Simulation summary

Formula, Space group, System, Theory, Result, lab value
Ba2InPO6, No. 225, +2.25% (001) biaxial strain, LDA, lowest zone-center optical phonon frequency (negative if imaginary) 118.6 cm-1, -
2H-silicon carbide, No. 186, -0.75% (11-20) biaxial strain, PBEsol, lowest zone-center optical phonon frequency (negative if imaginary) 250.6 cm-1; average lattice thermal conductivity at 300 K 540.1 W/mK; 300 K lattice thermal conductivity (LTC) transverse to the c axis 562.9 W/mK; lattice thermal conductivity κL along c at 300 K 494.7 W/mK; average lattice thermal conductivity of the isotopically pure crystal at 300 K 614.9 W/mK, "SiC (6H, P63mc): thermal conductivity 4.9 W/(cm K) (293 K, doping 1e17 cm-3); unstrained SiC (4H, P63mc): thermal conductivity 345 W/(m K) (single crystal, along c, 300 K, semi-insulating); unstrained SiC (6H, P63mc): thermal conductivity 490 W/(m K) (in the basal plane, 298 K)"
SO3, P21/c, +0.75% biaxial strain in the (001) plane, HSE06+D3(BJ), lowest zone-center optical phonon frequency (negative if imaginary) 40.97 cm-1, -
LiRuIn2, Fm-3m, -, vdW-DF, lowest zone-center optical phonon frequency (negative if imaginary) 126.6 cm-1, -
ordered Sc2Se1.5S0.5Te, No. 5, -2% (010) biaxial strain, PBEsol, lowest zone-center optical phonon frequency (negative if imaginary) 20.55 cm-1, -
cristobalite-type PNO, No. 24, +1% (010) biaxial strain, PET-MAD-S 1.6 (machine-learned potential), lowest zone-center optical phonon frequency (negative if imaginary) 214.4 cm-1; average lattice thermal conductivity at 300 K 51.90 W/mK; average lattice thermal conductivity of the isotopically pure crystal at 300 K 51.96 W/mK, -
FePt2Ni, No. 123, +1% (001) biaxial strain, HSE06, lowest zone-center optical phonon frequency (negative if imaginary) 104.0 cm-1, -
Nb2SnS6, No. 164, -, r2SCAN+rVV10, lowest zone-center optical phonon frequency (negative if imaginary) 25.70 cm-1, -
InAl2NP2, I-4m2, +0.75% shear strain between [100] and [001], r2SCAN, lowest zone-center optical phonon frequency (negative if imaginary) 87.73 cm-1; average lattice thermal conductivity at 300 K 16.54 W/mK; 300 K lattice thermal conductivity (LTC) transverse to the c axis 20.51 W/mK; average lattice thermal conductivity of the isotopically pure crystal at 300 K 16.57 W/mK, -
CaLaAsSe, No. 160, -, PBEsol, lowest zone-center optical phonon frequency (negative if imaginary) 108.1 cm-1, -
NbPtNi4, No. 216, -, r2SCAN, lowest zone-center optical phonon frequency (negative if imaginary) 128.3 cm-1, -
Ge4SSe2Te, P4mm, -, r2SCAN, lowest zone-center optical phonon frequency (negative if imaginary) -132.2 cm-1, -